Zr5SnN8 (F-43m) by rev-vdW-DF2 -> mean atomic volume 13.6 Å3/atom
orthorhombic Sc4BiTe3 (Pmmm, #47) by WC -> calculated electronic band gap 0.00 eV
cubic WCo4Cu (F-43m, #216) by EAM (force field) -> lowest zone-centre optic mode frequency (negative when imaginary) -44.14 cm^-1
CdGePSb (Cc), P1 order with 67% unlike pairs by r²SCAN -> mean atomic volume 26.7 Å3/atom
trigonal BaCuTeO6 (P-31c, #163) by r²SCAN -> electronic density of states near the Fermi level (within about 0.4 eV) 0.467 states/eV per atom, E − E(P312 ordering) -0.755 meV/atom
triclinic C26H8Cl2F14N2O4 (P-1, #2) by SevenNet-l3i5+D3(BJ) (machine-learned potential) -> ΔH_f -0.71 eV per atom
MgZrCu4 (F-43m) by PET-OMAD-S (machine-learned potential) -> bulk modulus B_0 118 GPa
tetragonal CoPtAgAl3 (I4/mmm, #139) by DFT-LDA -> electronic density of states near the Fermi level (within about 0.4 eV) 0.462 states/eV per atom, spin polarization near E_F -11.35 %, largest local magnetic moment (spin contribution) 0.546 μB
monoclinic silicon (C2/m, #12) by r²SCANh -> calculated electronic band gap 1.27 eV [lab value: Si (phase not stated): band gap = 1.12 eV (indirect, intrinsic)]
Ir3Pt4 (Imm2), on the lattice of Ir3Co4 by HSE -> electronic density of states near the Fermi level (within about 0.2 eV) 0.815 states/eV per atom
orthorhombic Ti8P2Sb5As (Fmm2, #42) by HSE (remark: doubtful: it includes the strain energy of another functional's geometry) -> ΔH_f -0.72 eV per atom
rhombohedral Hf2Si5C4Ge3 (R3m, #160), under 1 GPa pressure by vdW-DF2 -> electronic density of states near the Fermi level (within about 0.4 eV) 0.278 states/eV per atom